Calculated properties

Crystal, Space group, System, Theory, Remark, "Distance from the Ir atom to its nearest neighbour, O (charge -1) [Å]", Displacement of the Ir atom from the lattice site (charge -1) [Å]
tetragonal BaTiO3, P4mm, Ir on Ba's site, DD-RSH-CAM, the perfect host is probably unstable at 0 K; this charge state isn't settled, 2.04, 1.69